{"compound": "In8Te12S3", "space_group": "C2/c", "method": "r²SCAN+rVV10", "remark": "has imaginary modes; without LO-TO splitting", "highest zone-center phonon frequency [cm⁻¹]": 305}
{"compound": "CuInSiSe4", "space_group": "I-4", "method": "r²SCAN+rVV10", "remark": "without LO-TO splitting", "highest zone-center phonon frequency [cm⁻¹]": 418}
{"compound": "AgRhGeS4", "space_group": "Imma", "method": "r2SCAN", "remark": "without LO-TO splitting", "highest zone-center phonon frequency [cm⁻¹]": 410}
{"compound": "ruthenium sesquisilicide (Ru2Si3)", "space_group": "Pbcn", "method": "r2SCAN", "remark": "without LO-TO splitting", "highest zone-center phonon frequency [cm⁻¹]": 513}